First-principles data

compound; space group; method; refr. index; birefringence magnitude
orthorhombic LaHfTaO₆; P2₁2₁2₁; HSE06, of the electrons alone, at long wavelengths; 2.057; 0.048
triclinic PbPr₆O₄(PO₄)₄; P-1; HSE06, of the electrons alone, at long wavelengths; 1.840; 0.032
trigonal SrIr₂O₆; P-31m; HSE06, on the structure from r2SCAN, of the electrons alone, at long wavelengths; 3.028; 1.544
cubic NaDyCu₆O₈; Pm-3; PBEsol+U, on the structure from r2SCAN+U, of the electrons alone, at long wavelengths; 3.166; 0.000
monoclinic Hf₂TaO₅N; P2₁/c; HSE06, of the electrons alone, at long wavelengths; 2.248; 0.107
fergusonite-type NdTaO₄; -; r2SCAN0, of the electrons alone, at long wavelengths; 1.977; 0.092
triclinic PbLa₆O₄(PO₄)₄; P-1; HSE06, of the electrons alone, at long wavelengths; 1.849; 0.031
ilmenite NaNbO₃; -; r2SCAN, of the electrons alone, at long wavelengths; 1.935; 0.385